First-principles data

| formula | symmetry | case | functional | remark | result |
|---|---|---|---|---|---|
| ordered Mg0.25Cd0.5Hg0.25Se | I-42m, tetragonal | +2.4% (001) biaxial strain, out-of-plane dimension fixed | GGA-PBEsol | without LO-TO splitting | highest zone-center phonon frequency 252 cm-1 |
| Cu2GeO2 | C2/c | - | PET-MAD-S 1.6 (machine-learned potential) | - | bulk modulus 75 GPa |
| Pt8Pd3Au | C2/m, monoclinic | - | r²SCAN | - | longitudinal speed of sound in a polycrystal 4.075 km/s; transverse speed of sound in a polycrystal 1.712 km/s; elastic Debye temperature 232.0 K |
| CaYAu2Ga4 | Amm2, orthorhombic | - | rMS-RPBEl | doubtful: it includes the strain energy of another functional's geometry | formation energy -0.7 eV/atom |
| ordered W0.5Mo0.5Al | Pm, monoclinic | - | AM05 | doubtful | mean Fermi velocity 4.925 10⁵ m/s |
| Al5P2As2Bi | R3m | -1% biaxial strain in the (0001) plane | PET-OMAD-S (machine-learned potential) | - | volume 23 Å³/atom |
| BaSrBiF | P4/nmm, tetragonal | - | GGA-PBEsol | - | formation energy -1.9 eV/atom |
| MgZnSn2As4 | Pc | - | HSE06 | - | density 4.889 g/cm³; mean distance to the nearest neighbour 2.536 Å; lattice constant a 6.921 Å; lattice constant b 7.294 Å; lattice constant c 10.91 Å; β of the conventional cell 129.4 ° |
| LaGeNO2 | Imma, orthorhombic | - | TASK | - | calculated band gap 2.0 eV |
| TaZrC2 | Pmmn, orthorhombic | constrained to the TaNbC2 lattice | r²SCAN | - | density of states within about 0.2 eV of the Fermi level 0.247 states/eV per atom |
| As4SiS8 | F-43m | - | r²SCAN+D4 | - | static dielectric constant 27 |
| TaCrC | P3m1, trigonal | +1.5% (11-20) biaxial strain, out-of-plane dimension fixed | GGA-PBEsol | - | calculated band gap 0.0 eV |
| La4Se3SCl4 | Pm | -1.2% biaxial strain in the (001) plane | GGA-PBEsol | - | energy relative to the unstrained cell 2.696 meV/atom; mean in-plane stress, positive in tension -1.531 GPa |
| Sc4PTe4 | C2/m | - | PET-MAD-S 1.6 (machine-learned potential) | - | shear modulus (Hill average) 37.45 GPa; Young's modulus (Hill average) 90.08 GPa; Poisson's ratio (Hill average) 0.203; longitudinal speed of sound in a polycrystal 4.437 km/s; transverse speed of sound in a polycrystal 2.710 km/s; elastic Debye temperature 300.4 K |
| Pb2SnSTe2 | P3m1, trigonal | - | LDA | doubtful: the gap is so narrow that the bands may be crossed or inverted | calculated band gap 0.1 eV |
| Ge4C | R3m, rhombohedral | - | MN15-L | - | density of states within about 0.2 eV of the Fermi level 0.091 states/eV per atom |